bare diamond(100), with symmetric dimers (2×1), surface C atom (bonded to 3 C, and to Cl of the adsorbate; 0.1 Å above the adsorbate-free surface's top heavy atom) beside reacted SiCl4 (split into Cl3Si (on C) and Cl (on C)), coverage 0.99 per nm²
functional: r²SCAN ΔSCF on r²SCAN+rVV10 geometries
remark: its lab check passed, but had no case like this; other products may be lower
BE(C 1s) relative to E_vac of the surface prior to adsorption (single-line experimental calibration): 291.96 eV
C 1s binding energy shift relative to the substrate peak: 1.01 eV
initial-state component of the C 1s binding energy shift with respect to the substrate line: 1.17 eV
C 1s core-level shift from the substrate line (final-state part only): -0.16 eV

the reaction CO* → C* + O* on Ru/Si-terminated CsCl-type RuSi(110) precovered with 6.2 CO per nm², 0.97 nm² cell
functional: rev-vdW-DF2
remark: the surface itself rearranges
breaking C-O bond distance at the TS: 1.92 Å
magnitude of the imaginary frequency at the transition state in the rigid-slab approximation: 362 cm^-1
q_ads(TS), net Bader charge: -2.66 e
ZPE(TS) − ZPE(reactant state): -0.06 eV

ferroelectric orthorhombic hafnium oxide, complex formed by a tantalum-on-hafnium substitution and an interstitial hydrogen atom, charge -1, spin 1/2, about C1 symmetry, nucleus: Hf with 7 O at 2.04 to 2.25 Å, 3.4 Å from the atom with the most spin
functional: HSE06
remark: hardly checked against measurements for such a metal; the electron may be partly the host's own; the isotropic part lacks core polarization
smallest-magnitude principal value of the ¹⁷⁷Hf hyperfine tensor: 19.2 MHz
¹⁷⁷Hf principal hyperfine coupling constant (middle by magnitude): 20.6 MHz
¹⁷⁷Hf A-tensor eigenvalue of largest magnitude: 21.2 MHz

amorphous In-Ga-O with In:Ga = 1:2, In atom (bonded to 6 O; 3.77 Å from the defect) at an O vacancy (charge +2; the missing O was bonded to 1 In and 2 Ga; nearest metals Ga at 1.7 Å, Ga at 2.0 Å, In at 2.5 Å, Ga at 3.0 Å and Ga at 3.0 Å)
functional: r²SCAN
remark: not checked against measurements; a learned potential made the glass; without the cell's charged background, about 0.2 eV higher per unit of positive charge; with the core hole its sign may differ
ΔE_B(In 1s, initial state) with respect to the pristine-film In average: 0.08 eV
initial-state indium 1s core-electron binding energy minus that of the same atom without the defect: -0.10 eV

amorphous In-Zn oxide (In:Zn = 1:1), Zn atom (bonded to 4 O; to 5 O without the defect; 3.23 Å from the defect) at an O vacancy with one H 4.2 Å away (charge +1; as H on metal; the missing O was bonded to 3 In and 1 Zn; the metals nearest to the vacant site are In at 2.0 Å, In at 2.3 Å, In at 2.5 Å, Zn at 2.6 Å and Zn at 2.6 Å)
functional: HSE06 on r²SCAN geometries
remark: such values missed their lab check; a learned potential made the glass
⁶⁷Zn C_Q: -22.0 MHz

Au (Fm-3m), dissolved Ni
functional: r²SCAN
remark: this method missed its lab check on differences between solutes
equilibrium activation enthalpy of vacancy-assisted diffusion, with its most stable site as the zero of energy: 1.09 eV

N out-diffusion at the Cu(110) surface, nitrogen at 1.8 atoms/nm², resurfacing from the most favorable site at most 2.15 Å deep to the most favorable surface site
functional: rev-vdW-DF2
remark: this method missed its lab check; a host atom moved far off its site
overall energy barrier without zero-point correction: 0.04 eV
change in the energy barrier on including zero-point energy: -0.02 eV
rate prefactor ν at 300 °C: 6.2e+12 s⁻¹

YAl3N4 (Cm), lithium-on-aluminum substitution, chemically ordered alloy, 2a site, 4 N neighbors, mean bond length 1.95 Å
functional: HSE06
remark: this charge state isn't settled
Li–N nearest-neighbour bond length for charge +2: 1.95 Å
Δr(Li) from the lattice site, q = +2: 0.77 Å
Li–N nearest-neighbour bond length for charge +1: 2.01 Å
Δr(Li) from the lattice site, q = +1: 0.55 Å
Li–N nearest-neighbour bond length for charge 0: 1.95 Å
Δr(Li) from the lattice site, q = 0: 0.47 Å

NO-covered Si/Ti-terminated Ti5Si3(0001), surface cell area 1.44 nm²
functional: rev-vdW-DF2
remark: not checked against measurements; the surface itself rearranges; at best metastable in rev-vdW-DF2; the program warned about an electronic state
adsorption energy per adsorbate averaged over the adlayer, 8.3 per square nanometre, negative if bound: -2.84 eV

OH* on F-precovered Mo(321), 10.8 F nm⁻², surface cell area 1.11 nm²
functional: optB88-vdW//rev-vdW-DF2
remark: the same calculation in rev-vdW-DF2 missed its lab check on clean surfaces
formation energy w.r.t. H2O(g) + H2(g): -1.05 eV
change in adsorption energy relative to the clean surface (positive = weaker binding): 0.81 eV

fluorinated wurtzite ZnO(0001), with 5.6 bridging F per nm², recoil ejection of O from the surface, kick along the outward normal to the O atom, which has 4 O-Zn bonds to the surface and lies 1.69 Å below the highest atom, 1.08 nm² cell at 0 K, one trajectory after a recoil of 8.959 eV
functional: r²SCAN molecular dynamics
normal kinetic energy of the O atom at 58.63 fs: 0.81 eV
normal kinetic energy of the O atom at 76.62 fs: 0.59 eV

amorphous multicomponent oxide with In, Ga and Zn cations in a mole ratio of 10:1:1, O atom (neighbours In at 2.08 Å (which has 5 O), In at 2.19 Å (5 O), In at 2.22 Å (4 O), In at 2.43 Å (5 O); 3.19 Å from the defect) at an O vacancy (charge +1; the missing O was bonded to 2 In and 1 Ga; nearest metals In at 1.8 Å, In at 2.2 Å, Ga at 2.8 Å, In at 3.2 Å and In at 3.5 Å)
functional: HSE06 on r²SCAN geometries
remark: not checked against measurements; a learned potential made the glass; it may ionize in a larger cell; this form is never the stable one in HSE06
A_iso(¹⁷O): -61.0 MHz
principal value of A(¹⁷O) with the smallest magnitude: -45.4 MHz
¹⁷O HFC tensor principal value of intermediate magnitude: -45.8 MHz
principal ¹⁷O hyperfine coupling constant of largest magnitude: -91.9 MHz

GaF3(01-12) with one added GaF3 unit, added Ga atom (originally bonded to 6 F) carrying 2 I (the surface has 2 F fewer), 2.01 nm² cell
functional: r²SCAN+rVV10
Bader charge q of the gallium atom: 1.60 e
total ligand charge by Bader partitioning: -0.54 e
outward relaxation of the Ga atom: 0.39 Å
shortest surface bond of the Ga atom: 1.89 Å
remaining back-bond count of the Ga atom to the surface: 3

alpha-gallium nitride, niobium-on-gallium substitution, charge 0, spin 1, about C3v symmetry, nucleus: Ga with 4 N at 1.93 to 1.96 Å, 3.32 Å from the atom with the most spin, mean of 3 alike
functional: HSE06
⁶⁹Ga quadrupole coupling constant: -5.18 MHz
EFG asymmetry parameter η: 0.41
spin-up minus spin-down electron count in the atom's Voronoi cell: 0.013 electrons
net s-electron spin within the atom's projector augmented-wave sphere: 0.003 electrons
net p-electron spin within the atom's projector augmented-wave sphere: 0.005 electrons
d-orbital spin population in the atom's PAW sphere: 0.002 electrons

parallel two-layer stack of CdCl2 on HfSe2 during interlayer slip from the AbC AbC state to the AbC BcA state, sites labeled bottom to top, uppercase for anions and lowercase for cations, strained to the same lattice parameter
functional: LDA
remark: not checked against measurements; the LDA lacks long-range dispersion
layer–layer binding energy E_b in the AbC AbC stacking: 8.95 meV Å⁻²

HfZrO4 (Pc), C on O's site next to W on Hf's site, an ordered alloy, in its lowest form at each charge
functional: r²SCAN
remark: its two charges lie on unlike sites or axes; not checked against measurements
(1-/2-) CTL above the VBM: 4.03 eV
pressure coefficient of the (-1/-2) charge transition level with respect to the valence band edge: 21 meV/GPa
pressure coefficient of E_C − ε(-1/-2): -8 meV/GPa

MgF2(110) facet, reaction Mg* + F* + CH3COOH(g) → Mg(CH3COO)* + HF(g) at a top Mg atom (originally bonded to 5 F), 1.58 nm² surface cell
functional: RPBE//r²SCAN+rVV10
remark: not checked against measurements
ΔE_uptake of the ligand: 0.07 eV

bare WC(0001), ending in W, ordered monolayer of the thiol C10H5F17S (R-SH → RS* + ½ H2, R = 1H,1H,2H,2H-perfluorodecyl)
functional: rev-vdW-DF2
remark: this kind of calculation missed its lab check
optimal packing density among 2.28, 2.73 and 3.42 (lowest energy per molecule): 2.28 molecules/nm²

amorphous In-Zn-O with In:Zn = 1:2, Zn atom (bonded to 4 O; 2.50 Å from the defect) at interstitial H (charge -1; as a hydroxyl; nearest metals Zn at 2.4 Å, Zn at 2.5 Å, Zn at 2.5 Å, Zn at 2.5 Å and In at 3.1 Å)
functional: r²SCAN
remark: not checked against measurements; a learned potential made the glass; it may ionize in a larger cell; metals trap two of the electrons, and in HSE06 such forms are almost never as stable as charge +1; includes a lasting rearrangement of the glass; without the cell's charged background, about 0.2 eV higher per unit of positive charge; with the core hole its sign may differ
ΔE_B(Zn 1s, initial state) with respect to the pristine-film Zn average: 0.20 eV
initial-state zinc 1s core-electron binding energy minus that of the same atom without the defect: 0.14 eV

amorphous multicomponent oxide with In, Ga and Zn cations in a mole ratio of 4:1:1, O atom (bonded to 3 In and 1 Ga; 2.65 Å from the defect) at interstitial H (charge -1; as H on metal; nearest metals Ga at 1.6 Å, In at 2.0 Å, In at 3.1 Å, In at 3.3 Å and In at 3.4 Å)
functional: r²SCAN
remark: not checked against measurements; a learned potential made the glass; usually not the lowest form at this charge; includes a lasting rearrangement of the glass; without the cell's charged background, about 0.2 eV higher per unit of positive charge; with the core hole its sign may differ
ΔE_B(O 1s, initial state) with respect to the pristine-film O average: 0.56 eV
initial-state oxygen 1s core-electron binding energy minus that of the same atom without the defect: 0.06 eV

clean Pd(111) surface, surface Pd atom (bonded to H and 9 Pd; level with the adsorbate-free surface's top heavy atom; one of 3 alike) beside adsorbed atomic H, adsorbed at an areal density of 0.95/nm²
functional: r²SCAN ΔSCF on r²SCAN+rVV10 geometries
E_B(Pd 3d5/2) (E_F = 0, calibrated to one experimental line): 335.06 eV
Pd 3d5/2 binding energy shift relative to the substrate peak: -0.02 eV
initial-state component of the Pd 3d5/2 binding energy shift with respect to the substrate line: -0.30 eV
Pd 3d5/2 core-level shift from the substrate line (final-state part only): 0.28 eV

amorphous TiSi with one added B atom, atom relaxed after insertion at the largest voids, unweighted mean over sites
functional: PBEsol on r²SCAN geometries
remark: not checked against measurements; a learned potential made the glass; the glass settled further at some sites
formation energy in the B-rich limit (bulk B reference): -0.05 eV

transition state of the gas-phase ligand exchange Ru(acac)2(CO)2 + SiH2I2 → Ru(acac)I(CO)2 + SiH2IOC(CH3)(CHC(CH3)(O)), singlet path; acac: acetylacetonate
functional: ωB97X-V
absolute value of the imaginary frequency: 63 cm^-1
Hirshfeld charge of the first reactant fragment: 0.46 e

Ga vacancy with added 2 H near the interface of Al2O3 on GaN(0001), interface 1 (Al2O3 on Ga-polar GaN(0001)), 3.4 Å into the GaN
functional: HSE06
remark: one site in one model; a metastable level; this method missed its lab check
thermodynamic charge transition level ε(0/-1) referenced to the GaN valence band maximum: 1.08 eV